Calculated properties

(001) α-aluminum surface, 10.1 Å slab by LDA (remark: doubtful: it includes the strain energy of another functional's geometry) -> surface energy 1.15 J m⁻² [experiment: Al (fcc, Fm-3m): mean surface energy = 1.1 J/m²]
ordered Ge₀.₅Si₀.₅C (P3m1, no. 156), neutral C monovacancy (VC) (next to 1 Ge and 3 Si), biaxially strained by -1% in the (0001) plane, cell of 32 atoms by PBEsol -> theoretical energy gap between occupied and unoccupied states 0.179 eV
sinoite (disilicon dinitride oxide), (010) surface, 11.1 Å slab by PBE -> IP 6.57 eV
molybdenum mononitride (MoN) (P6₃/mmc, no. 194), C replacing N (CN), sublattice concentration 1/16 by PBEsol -> ΔE_sub 0.63 eV
Cd₃SSeTe (P3m1, no. 156), I replacing Te (ITe), sublattice concentration 1/4 by SevenNet-0 (machine-learned potential) -> ΔE_sub -0.33 eV
CoCu₃ (Cmcm, no. 63) by MACE-MPA-0 (machine-learned potential) -> shear modulus (VRH average) 54.22 GPa, E_Hill 143.7 GPa, Poisson's ratio (Voigt–Reuss–Hill average) 0.325, aggregate compressional wave velocity VP 4.876 km/s, transverse sound velocity vt of the polycrystalline aggregate 2.481 km/s, Debye temperature derived from elastic moduli 364.0 K
(110) zincblende zinc sulphide surface (F4̄3m, no. 216), 17.1 Å slab by HSE06@PBE -> theoretical E_gap 3.53 eV [experiment: bulk ZnS (sphalerite, F-43m): band gap = 3.6 eV (at Γ)]
cubic ZIS (Fd3̄m, no. 227), neutral Zn-on-In antisite (ZnIn), calculated in a cell of 28 atoms by PBE -> average outward displacement of the defect's nearest neighbors -0.077 Å, maximum atomic displacement in the host lattice 0.096 Å